Computed values

Compound & Case & Functional & Remark & E_seg relative to a substitutional site in bulk Cu (negative if bound) [eV] \\
\hline
Ca impurity at the Σ5 (310)[001] symmetric tilt grain boundary in face-centered cubic Cu & substituting for Cu 1.6 Å from the boundary plane, one solute atom per 0.81 nm² & DFT (r2SCAN) & this method missed its lab check & -1.22 \\